Simulation summary

Formula & Space group & System & Method & Remark & Result \\
\hline
ramsdellite-type TiO2 & - & magnesium at the titanium position (MgTi), substitution level 1/8 & MACE-MPA-0 (machine-learned potential) & doubtful & ΔE_sub 4.56 eV \\
AcOBr & P4/nmm & selenium at the bromine position (SeBr), x_Se = 25% & PBEsol+SOC & doubtful: the moment doesn't fit the electron count, so bands are partly filled on this k-mesh & M_tot per cell 0.868 μB; largest atomic spin magnetic moment 0.350 μB; largest orbital moment magnitude on any atom 0.034 μB \\
NiAu3 & P4/mmm & neutral gold vacancy (VAu) (12-fold site), 32-atom cell, Au-rich growth conditions & PET-MAD-S 1.6 (machine-learned potential) & - & formation energy E_f 0.57 eV \\
Zr2PdS4 & I4_1/amd & selenium at the sulfur position (SeS), substitution level 1/16 & GGA-PBEsol & - & a-axis length 7.413 Å; c-axis lattice parameter 10.38 Å; average bond length at the dopant site (4 nearest neighbors) 2.620 Å; lattice volume change on a per-atom basis 0.855 % \\
MgCu9In2 & C2/m & neutral Cu vacancy (site 1 of 3), 36-atom cell & r2SCAN meta-GGA & - & average nearest-neighbor outward relaxation at the defect site -0.039 Å; largest host-atom relaxation distance 0.048 Å \\
famatinite Cu3SbS4 & I-42m & - & r2SCAN meta-GGA & - & near-Fermi-level density of states (DOS, window half-width ≈ 0.4 eV) 0.240 states/eV per atom \\
V2MoTe6 & C2/m & - & r²SCAN+D3(BJ) & - & a-axis length 17.18 Å; b 3.550 Å; c-axis lattice parameter 7.982 Å; crystallographic density Dx 7.098 g/cm3; mean NN distance 2.622 Å; angle β between the conventional lattice vectors a and c 112.2 degrees \\
RhPt4Cu7 & P-3m1 & aluminum at the platinum position (AlPt) (site 2 of 2), x_Al = 25% & HSE06 hybrid DFT & - & near-Fermi-level density of states (DOS, window half-width ≈ 0.4 eV) 0.394 states/eV per atom \\
BaAuAl6 & P4/mmm & neutral aluminum vacancy (VAl) (9-fold site), 32-site supercell, all Δμ = 0 relative to the elemental phases & GGA-PBEsol & - & formation energy E_f 1.54 eV \\
Ti2GaN & P63/mmc & In substituting for Ti, 25% In & rMS-RPBEl & - & near-Fermi-level density of states (DOS, window half-width ≈ 0.4 eV) 0.393 states/eV per atom \\
Fe5CoPt4 (110) & Pmmm & thickness t = 4.3 Å & HSE06 hybrid DFT & - & near-Fermi-level density of states (DOS, window half-width ≈ 0.2 eV) 0.446 states/eV per atom; DOS spin polarization near EF -28.00 %; largest atomic spin magnetic moment 3.714 μB \\
Sr3MnN3 & P63/m & (0001) surface, 7.8 Å film & vdW-DF & doubtful: it includes the strain energy of another functional's geometry & surface energy σ 0.75 J m-2 \\
PbRu2TiO6 & R3 & gallium at the lead position (GaPb), substitution level 1/4 & MACE-MPA-0 (machine-learned potential) & - & ΔE_sub -1.24 eV \\
Sc2Au4ZnGa (11-20) & R-3m & thickness t = 9.2 Å & GGA-PBEsol & - & calculated band gap 0.00 eV \\
tetragonal GdNbO4 (001) & - & thickness t = 11.0 Å & GGA-PBEsol & - & E_vac − E_VBM 7.13 eV \\
CuGeAsS & R3m & (11-20) surface, 7.6 Å film & HSE12s & - & calculated Eg (direct) 1.373 eV \\
WMo (010) & Cmme & thickness t = 4.5 Å & GGA-PBEsol & - & vacuum work function 4.55 eV \\
TaCoNiSi3 (11-20) & R3m & thickness t = 5.8 Å & HSE12s & - & near-Fermi-level density of states (DOS, window half-width ≈ 0.2 eV) 0.293 states/eV per atom \\
MoReS3Te & Pm & antimony at the molybdenum position (SbMo) (3-fold site), substitution level 1/4 & HSE06 hybrid DFT & - & near-Fermi-level density of states (DOS, window half-width ≈ 0.4 eV) 0.212 states/eV per atom \\
Ti4Ag3Au5 & Imm2 & - & OFR2 & doubtful: it includes the strain energy of another functional's geometry & ΔE_mix vs. P4/nmm TiAg2 and P4/nmm TiAu2 -6.141 meV per atom \\
RbKCu2H4 & F-43m & - & r2SCAN meta-GGA & doubtful: the cell's symmetry or starting geometry may have kept it from a lower structure & B0 42 GPa \\
Sc5Al3 (100) & I4/mmm & thickness t = 6.5 Å & r2SCAN meta-GGA & - & surface energy σ 1.33 J m-2 \\
Y3Sc2AlN6 (010) & C2/m & thickness t = 14.7 Å & SG4 & doubtful: it includes the strain energy of another functional's geometry & surface energy σ 2.38 J m-2 \\
Pt2AuAg3 & P-3m1 & - & EAM (force field) & - & lowest optical phonon frequency at Γ (imaginary shown as negative) 54.91 cm⁻¹ \\
In4GaP2As3 & C2 & (100) surface, 14.0 Å film & HSE06 hybrid DFT & - & calculated Eg (direct) 1.639 eV \\
Ti2Rh3 & I4/mmm & (001) surface, 7.5 Å film & DFT-LDA & - & vacuum work function 4.77 eV \\
BaCaMg2Bi4 & Imma & - & HSE06 hybrid DFT & doubtful: it includes the strain energy of another functional's geometry & ΔE_mix vs. P4/nmm BaMgBi2 and P4/nmm CaMgBi2 -3.163 meV per atom \\
macedonite (PbTiO3) & - & phosphorus at the lead position (PPb), substitution level 1/8 & GGA-PBEsol & doubtful & ΔE_sub 1.10 eV \\
Fe6ZrGe4 & R-3m & - & SOGGA & not the ground state & near-Fermi-level density of states (DOS, window half-width ≈ 0.4 eV) 0.942 states/eV per atom; DOS spin polarization near EF -23.49 %; largest atomic spin magnetic moment 2.265 μB \\
TaRhP & P31m & neutral phosphorus vacancy (VP) (3-fold site), 27-site supercell, all Δμ = 0 relative to the elemental phases & r2SCAN meta-GGA & - & formation energy E_f 3.67 eV \\
Sr2CuO2Br (11-20) & R-3m & thickness t = 4.0 Å & HSEsol & - & E_vac − E_VBM 4.40 eV \\
Ti3GaCN & P-3m1 & germanium at the gallium position (GeGa), substitution level 1/8 & GGA-PBEsol & - & near-Fermi-level density of states (DOS, window half-width ≈ 0.4 eV) 0.395 states/eV per atom \\